Simulation summary

HSE06 run on bixbyite In2O3 [Ia-3], C on O's site next to Sn on In's site, charge 0, spin 1/2, on the In site with 6 O at a mean 2.18 Å, about C1 symmetry, nucleus: In with 1 C at 2.15 Å and 5 O at 2.19 to 2.29 Å, 2.15 Å from the atom with the most spin (remark: the isotropic part lacks core polarization) finished: isotropic ¹¹⁵In hyperfine coupling a = -154 MHz, axial ¹¹⁵In hyperfine coupling b (A∥ = a + 2b) = 6.48 MHz